DFT results

1. atomic N adsorbed on Mo(110) precovered with 1.1 PhMe per nm², surface cell area 1.75 nm²: rev-vdW-DF2 (remark: this method missed its lab check on clean surfaces; the clean surface's cell may differ in width) shift in adsorption energy vs. the clean surface (positive if weaker) -0.05 eV
2. HCHO adsorbed on Rh(111) precovered with 1.3 hfac per nm², 1.57 nm² cell, hfac: hexafluoroacetylacetonate: r2SCAN+rVV10//rev-vdW-DF2 (remark: the same calculation in rev-vdW-DF2 missed its lab check on clean surfaces; the slab's lower magnetic state isn't used; the clean surface's cell may differ in width) shift in adsorption energy vs. the clean surface (positive if weaker) -0.06 eV